Simulation summary

We ran r²SCAN on Sm-type Gd and found that its mean Bader effective charge Q_B of Gd is 0.00 e.

We ran r²SCAN on Ta3Sn (space group Pm-3n) and found that its mean Bader effective charge Q_B of Ta is 0.30 e and its mean Bader effective charge Q_B of Sn is -0.89 e.

We ran r²SCAN on Ba2NiRhZn6 (space group R-3m) and found that its mean Bader effective charge Q_B of Ba is 1.22 e, its mean Bader effective charge Q_B of Ni is -0.68 e, its mean Bader effective charge Q_B of Rh is -1.07 e and its mean Bader effective charge Q_B of Zn is -0.12 e.

We ran r²SCAN on LaMgRh2Ga2 (space group #164) and found that its mean Bader effective charge Q_B of La is 1.54 e, its mean Bader effective charge Q_B of Mg is 1.59 e, its mean Bader effective charge Q_B of Rh is -1.38 e and its mean Bader effective charge Q_B of Ga is -0.18 e.

When C12H18N4O (space group #2) is calculated with r2SCAN+rVV10, the mean Bader effective charge Q_B of C is 0.25 e, the mean Bader effective charge Q_B of H is 0.08 e, the mean Bader effective charge Q_B of O is -1.20 e and the mean Bader effective charge Q_B of N is -0.82 e.

When Na4CuPd3O8 (space group C2/m) is calculated with r2SCAN+U, the mean Bader effective charge Q_B of Na is 0.87 e, the mean Bader effective charge Q_B of Cu is 1.11 e, the mean Bader effective charge Q_B of Pd is 1.25 e and the mean Bader effective charge Q_B of O is -1.04 e.

We ran r²SCAN on NaBaScF6 (space group P-31c) and found that its mean Bader effective charge Q_B of Na is 0.90 e, its mean Bader effective charge Q_B of Ba is 1.77 e, its mean Bader effective charge Q_B of Sc is 2.24 e and its mean Bader effective charge Q_B of F is -0.82 e.

When EuFe2(SeO3)4 (space group #10) is calculated with r2SCAN+U, the mean Bader effective charge Q_B of Eu is 2.01 e, the mean Bader effective charge Q_B of Fe is 1.89 e, the mean Bader effective charge Q_B of Se is 2.08 e and the mean Bader effective charge Q_B of O is -1.18 e.